First-principles data

crystal & case & theory & remark & result \\
\hline
the gas-phase protolysis SiBr4 + (CH3)3CNH2 → SiBr3NHC(CH3)3 + HBr & - & ωB97M-V//ωB97X-D3(BJ) & this method missed its lab check on activation energies & activation enthalpy at 298 K relative to the separated reactants on the singlet surface 33.4 kJ/mol \\
Sn(CH3)4 + SiCl(CH3)3 → Sn(CH3)3Cl + Si(CH3)4 (gas-phase ligand exchange) & - & r2SCAN-D4//ωB97X-D3(BJ) & not checked against measurements & activation enthalpy at 298 K relative to the separated reactants on the singlet surface 195.1 kJ/mol \\
gas-phase oxidative addition Ru(Me-amd)2(CO) + N2H4 → Ru(Me-amd)2(NH2)2(CO) & Me-amd: N,N'-dimethylacetamidinate & PBE0-D3(BJ)//ωB97X-D3(BJ) & the same calculation in ωB97M-V missed its lab check on activation energies; spin-contaminated & activation enthalpy at 298 K relative to the separated reactants on the singlet surface 152.9 kJ/mol \\
gas-phase protolysis MoH2(EtCp)2 + HCl → MoH2(EtCp)Cl + EtCpH & EtCpH: 1-ethylcyclopentadiene & PBE0-D3(BJ)//ωB97X-D3(BJ) & the same calculation in ωB97M-V missed its lab check on activation energies; the saddle lies below the separated products & activation enthalpy at 298 K relative to the separated reactants on the singlet surface 92.8 kJ/mol \\
gas-phase protolysis Si(CH3)3(N(CH3)2) + CH3SH → Si(CH3)2(N(CH3)2)(SCH3) + CH4 & - & PBE0-D3(BJ)//ωB97X-D3(BJ) & the same calculation in ωB97M-V missed its lab check on activation energies & activation enthalpy at 298 K relative to the separated reactants on the singlet surface 182.9 kJ/mol \\
the gas-phase protolysis TaBr3F2 + HF → TaBr2F3 + HBr & - & r2SCAN-D4//ωB97X-D3(BJ) & the same calculation in ωB97M-V missed its lab check on activation energies & activation enthalpy at 298 K relative to the separated reactants on the singlet surface -22.2 kJ/mol \\
gas-phase conversion of Ta(OH)Br4 to Ta(OH)2Br3 via protonolysis by H2O with release of HBr & - & PBE0-D3(BJ)//ωB97X-D3(BJ) & the same calculation in ωB97M-V missed its lab check on activation energies & activation enthalpy at 298 K relative to the separated reactants on the singlet surface 1.1 kJ/mol \\
the gas-phase ligand exchange SiH3N(CH3)2 + Ga(CH3)3 → SiH2(CH3)(N(CH3)2) + GaH(CH3)2 & - & ωB97M-V//ωB97X-D3(BJ) & not checked against measurements & activation enthalpy at 298 K relative to the separated reactants on the singlet surface 75.9 kJ/mol \\
the gas-phase abstraction RuCl2(CO)3 + CH3 → RuCl(CO)3 + CH3Cl & - & PBE0-D3(BJ)//ωB97X-D3(BJ) (ωB97X-V for some structures) & the same calculation in ωB97M-V missed its lab check on activation energies & activation enthalpy at 298 K relative to the separated reactants on the doublet surface 14.0 kJ/mol \\
gas-phase conversion of Ga(CH3)2(OH) to Ga(CH3)(OH)2 via protonolysis by H2O with release of CH4 & - & ωB97M-V//ωB97X-D3(BJ) & this method missed its lab check on activation energies & activation enthalpy at 298 K relative to the separated reactants on the singlet surface 54.5 kJ/mol \\
homogeneous gas reaction Al(C2H5)3 + H → Al(C2H4)(C2H5)2 + H2 (abstraction by H) & - & ωB97M-V//ωB97X-D3(BJ) & this method missed its lab check on activation energies & activation enthalpy at 298 K relative to the separated reactants on the doublet surface 6.7 kJ/mol \\
the gas-phase ligand exchange Ti(CH3)Cl3 + SiH3N(CH3)2 → Ti(N(CH3)2)(CH3)Cl2 + SiH3Cl & - & PW6B95-D3(BJ)//ωB97X-D3(BJ) & not checked against measurements & activation enthalpy at 298 K relative to the separated reactants on the singlet surface 26.5 kJ/mol \\
WOF4 + GeH4 → WH(O)F3 + GeH3F (gas-phase ligand exchange) & - & r2SCAN-D4//ωB97X-D3(BJ) & not checked against measurements & activation enthalpy at 298 K relative to the separated reactants on the singlet surface 106.7 kJ/mol \\
gas-phase oxidative addition of CH3OH at Ir(hfac)(CO) to form IrH(CH3O)(hfac)(CO) & hfac: hexafluoroacetylacetonate & r2SCAN-D4//ωB97X-D3(BJ) & the same calculation in ωB97M-V missed its lab check on activation energies & activation enthalpy at 298 K relative to the separated reactants on the singlet surface -80.0 kJ/mol \\
gas-phase protolysis Sc(Me-amd)Cp2 + HI → Sc(Me-amd)CpI + CpH & Me-amd: N,N'-dimethylacetamidinate & PBE0-D3(BJ)//ωB97X-D3(BJ) & the same calculation in ωB97M-V missed its lab check on activation energies & activation enthalpy at 298 K relative to the separated reactants on the singlet surface 18.0 kJ/mol \\
MoF5 + SiCl4 → MoClF4 + SiCl3F (gas-phase ligand exchange) & - & PW6B95-D3(BJ)//ωB97X-D3(BJ) & not checked against measurements & activation enthalpy at 298 K relative to the separated reactants on the doublet surface 25.1 kJ/mol \\